## monoclinic RbHgSbSe3 (001) (P2_1/c, monoclinic), thickness t = 4.2 Å
HSE results
mean distance to the nearest neighbour: 2.660 Å
distance between the film's outermost nuclei: 4.826 Å
shortest distance between two atoms: 2.482 Å

## rhombohedral LaAgAl4Ge2 (10-10) (R-3m, rhombohedral), thickness t = 4.9 Å
GGA-PBEsol results
mean distance to the nearest neighbour: 2.590 Å
distance between the film's outermost nuclei: 4.597 Å
shortest distance between two atoms: 2.463 Å

## monoclinic nickel tungsten oxide (NiWO4) (P2_1/c, monoclinic), (010) surface, thickness t = 7.0 Å
r²SCAN results
mean distance to the nearest neighbour: 1.863 Å
distance between the film's outermost nuclei: 6.810 Å
shortest distance between two atoms: 1.774 Å

## Tl2ZnSnSe4 (I-42m), (100) surface, 12.0 Å film
HSE results
mean distance to the nearest neighbour: 2.726 Å
distance between the film's outermost nuclei: 10.76 Å
shortest distance between two atoms: 2.488 Å